Within SG4, Sr3AsBr3 in Pm-3m is found to have a theoretical band gap of 1.42 eV. Within HSE06, GeO2SiSr6 in Imm2 (at 0.5 GPa) is found to have a theoretical band gap of 0.60 eV. Rb2AuAs in Cmcm was studied in HSE06, where its theoretical band gap equals 1.56 eV. AlCu2InO16W4 in C2 was studied in mBEEF, where its theoretical band gap equals 1.13 eV. STeTl in P1 was studied in DD-r2SCANH, where its theoretical band gap equals 1.62 eV. Within HSE06, CaLi4P2 in R-3m is found to have a theoretical band gap of 1.74 eV. CoCu2In2 in P3m1 (lattice parameters set to CoAu2In2 values) was studied in PBEsol+DMFT, where its theoretical band gap equals 0.00 eV. Within LDA, PtSiZr in Pnma is found to have a theoretical band gap of 0.00 eV.